According to r2SCAN+rVV10 with HSE06 band edges, interstitial W in Bi3SbTe6 (R-3m) (an ordered alloy, in the growth that favours it most, with chemical potentials relative to the elements of 0 eV for W) (remark: a lower state may be missing; not checked against measurements) has a defect formation energy at the valence band maximum (q = +6) of 2.24 eV, a defect formation energy at the valence band maximum (q = +5) of 2.25 eV, a defect formation energy at the valence band maximum (q = +4) of 1.96 eV, a defect formation energy at the valence band maximum (q = +3) of 1.87 eV, a defect formation energy at the valence band maximum (q = +2) of 2.21 eV and a defect formation energy at the valence band maximum (q = +1) of 2.76 eV. According to r2SCAN+rVV10//rev-vdW-DF2, Ni(dmap)2 adsorbed on Ni/Si-terminated NiSi(111) precovered with 5.2 Cl per nm² (1.54 nm² cell, dmap: 1-dimethylamino-2-propoxide) (remark: the same calculation in rev-vdW-DF2 missed its lab check on clean surfaces; the layer rearranges into a higher form than its reference, and a lower one may exist; the search may have missed a lower arrangement of the layer) has an adsorption energy, with more negative values meaning stronger binding of -2.92 eV.